{"compound": "orthorhombic At1 Br1 La1", "space_group": "No. 63", "method": "r2SCAN+rVV10", "colour CIELAB (L*)": 44, "colour CIELAB (a*)": 5, "colour CIELAB (b*)": 2, "colour CIELAB (C*)": 5}